Simulation summary

PBEsol gives TiNbRu2 (Fm-3m) a computed band-gap energy of 0.00 eV.
r2SCAN predicts that Ga3Ba2Si (P6/mmm) (-2% biaxial strain in the (11-20) plane) has a lowest zone-center optical phonon frequency (negative if imaginary) of 64.22 cm-1.
r2SCAN gives SnZnBaSi2 (I-4m2) an out-of-plane (c-axis) ρλ product of 111.9 10⁻¹⁶ Ω m².
r2SCAN predicts that YCuBaSe3 (P21/m) has a V/N of 27.2 Å³/atom.
HSE06+D3(BJ) gives NS2O (P-1) a V/N of 18.6 Å³/atom.
r2SCAN+D3(BJ)-ATM gives KGaO2 (P63/mmc) (remark: without LO-TO splitting) a highest-frequency Γ mode without LO–TO splitting of 608 cm-1.
HSE06 predicts that VZrCN (P4/nmm) (on the lattice of VTiCN) has a near-Fermi-level density of states (DOS, window half-width ≈ 0.2 eV) of 0.355 states/eV per atom.
PBEsol gives Rb2IBrF2 (Cmcm) a V/N of 27.8 Å³/atom.
r2SCAN+D3(BJ) predicts that NbOI2 (niobium oxydiiodide) (C2) has a V/N of 27.3 Å³/atom.
PET-OMat-S (machine-learned potential) predicts that Sr5S4Se (C2/m) has a lowest zone-center optical phonon frequency (negative if imaginary) of 76.17 cm-1, a mean κ_lat (T = 300 K) of 5.265 W m-1 K-1 and an average lattice thermal conductivity of the isotopically pure crystal at room temperature of 5.308 W m-1 K-1.
SOGGA gives RbK2PS4 (I-42m) (remark: doubtful: the cell is unstable against strain in DFT) an elastic stiffness coefficient c11 of 42.06 GPa, an elastic stiffness coefficient c12 of 9.54 GPa, an elastic stiffness coefficient c13 of 10.61 GPa, an elastic stiffness coefficient c33 of 26.21 GPa and an elastic stiffness coefficient c44 of 2.61 GPa.
HSE06 predicts that CaCuF6 (R-3) (+1.6% biaxial strain in the (0001) plane, other dimensions held) has a net spin moment of 0.12 μB/atom.